According to PET-OMAD-S (machine-learned potential), YInSc$_{4}$Al$_{4}$N$_{10}$ (#2) has a bulk modulus of 194 GPa.

According to r2SCAN, the (001) surface of Ti2Pd3 (Cmcm) (9.1 Å film) has a density of electronic states g(E) within roughly 0.2 eV on either side of the Fermi level of 0.793 states/eV per atom.

According to PBEsol, CuPt-ordered Ga$_{0.5}$Al$_{0.5}$As has a cell parameter a of 4.012 Å and a cell length c of 19.65 Å.

At the PBEsol level, the (100) surface of Mg2Ge3O8 (C2/m) (14.6 Å film) shows a calculated bandgap energy of 3.22 eV.

At the PBEsol level, the (11$\bar{2}$0) surface of LiFeSSe (#156) (7.0 Å film) (remark: doubtful) shows a calculated bandgap energy of 0.00 eV.

According to r2SCAN, a neutral O self-interstitial in ordered Sn$_{0.5}$Si$_{0.5}$O$_{2}$ (#65) (24-atom cell, from the pure elements) has an energy of formation of 1.99 eV.

According to SevenNet-0 (machine-learned potential), Al at the Si position in Zr$_{3}$Cu$_{4}$Si$_{2}$ (#157) (1 in 6) has a substitutional energy of 1.22 eV.

According to LDA, InAlO$_{3}$ (#161) has a static dielectric constant κ of 12.8.

At the PBE level, the (11$\bar{2}$0) surface of Ga$_{3}$PAsSb (#156) (8.1 Å film) (remark: doubtful: it includes the strain energy of another functional's geometry) shows a surface formation energy of 0.48 J/m2.

At the PBEsol level, a two-dimensional structure of In$_{8}$Te$_{4}$Se$_{3}$S (remark: doubtful: the cell and its end members may not have kept one structure) shows an alloy formation energy referenced to the corresponding In$_{2}$TeSe and In$_{2}$TeS sheets of -0.358 meV atom⁻¹.

At the PBE level, the (11$\bar{2}$0) surface of hcp Ag (#194) (4.4 Å film) shows a surface formation energy of 0.88 J/m2. In experiments on Ag (Fm-3m), the mean surface energy is 1.13 J/m² (solid-vapor).

At the PBEsol level, N at the O position in KSrCO$_{3}$F (#187) (1 in 18) shows a M$_{tot}$ per cell of 1 Bohr magnetons and a highest spin moment of any atom of 0.327 Bohr magnetons.

At the revPBE level, the (11$\bar{2}$0) surface of FeCo$_{3}$ (#187) (3.7 Å film) shows a density of electronic states g(E) within roughly 0.2 eV on either side of the Fermi level of 1.135 states/eV per atom and a highest spin moment of any atom of 2.849 Bohr magnetons.

At the revPBE+D3(BJ) level, AgTeSe$_{2}$ (#139) shows a Debye temperature derived from elastic moduli of 238.2 K.

According to PBE, Sr at the Ba position (5-fold site) in Ba$_{5}$Al$_{5}$Pb (#187) (1 in 15) has a density of electronic states g(E) within roughly 0.4 eV on either side of the Fermi level of 0.456 states/eV per atom.

According to LDA, a sheet of Mg4I5Br3 (Cm) (2 layers) has an E$_{vac}$ − E$_{VBM}$ of 6.74 eV.

At the SCAN level, B at the C position (site 3 of 7) in TiSi$_{6}$C$_{7}$ (#160) (4.76% B) shows a M$_{tot}$ per cell of 1 Bohr magnetons and a highest spin moment of any atom of 0.339 Bohr magnetons.

At the PBE0@PBE level, the (001) surface of Al$_{2}$Ge$_{2}$O$_{7}$ (#15) (9.1 Å film) shows a calculated direct gap E$_{g}$,dir of 6.150 eV.

According to SevenNet-l3i5 (machine-learned potential), ordered CoP$_{0.5}$As$_{0.5}$ (#31) has a bulk modulus of 159 GPa.

According to LDA, fluorite-type CoSi$_{2}$ has a density of electronic states g(E) within roughly 0.2 eV on either side of the Fermi level of 0.342 states/eV per atom and a ⟨v$_{F}$⟩ of 7.483 10⁵ m/s.

According to PBE+D3(BJ), a two-dimensional structure of CuGaSTe (#6) (1 layer) has a mean distance to the closest neighbouring atom of 2.372 Å, a thickness between the outermost atoms of 6.129 Å, a cell parameter a of 3.501 Å and a cell length b of 6.302 Å.

At the PBE level, ordered Ga$_{0.6}$Al$_{0.4}$P (#160) shows a calculated bandgap energy of 1.64 eV.

At the PET-MAD-S 1.6 (machine-learned potential) level, TiMo2RuN2 (Imm2) shows a formation energy from the elements of -0.55 eV per atom.

According to r²SCAN+rVV10, a neutral Ti vacancy in Ti2SiGe (C2/m) (28-atom cell, from the pure elements) (remark: doubtful: it includes the strain energy of another functional's geometry) has an energy of formation of 2.06 eV.

According to PBE, the (110) surface of TiWSi4 (F222) (6.0 Å film) (remark: doubtful: it includes the strain energy of another functional's geometry) has a surface formation energy of 2.44 J/m2.

At the PBEsol level, the (100) surface of Ga2AsCl (Pmn21) (6.0 Å film) shows an E$_{vac}$ − E$_{VBM}$ of 5.41 eV.

At the PBEsol level, the (010) surface of ordered In$_{0.25}$Al$_{0.75}$As (#8) (10.2 Å film) shows an electron affinity χ of 4.49 eV.

At the MACE-MPA-0 (machine-learned potential) level, Ti$_{3}$GeO$_{8}$ (#44) shows a formation energy from the elements of -2.79 eV per atom.

At the LDA level, Ti$_{3}$CN$_{2}$ (#139) (remark: doubtful: it includes the strain energy of another functional's geometry) shows a formation energy from the elements of -1.80 eV per atom.

According to PBEsol, Ga substituting for Ge (site 4 of 5) in Sn2Ge5Si (P3m1) (20% Ga) has a calculated gap between the highest occupied and lowest unoccupied levels of 0.000 eV.

According to LAK, B3 BeTe (remark: doubtful: it includes the strain energy of another functional's geometry) has a formation energy from the elements of -0.36 eV per atom.

At the AM05 level, ordered Si$_{0.875}$Ge$_{0.125}$ (#215) shows an isotropic aggregate V$_{S}$ of 4.707 km/s and a Debye temperature derived from elastic moduli of 567.6 K.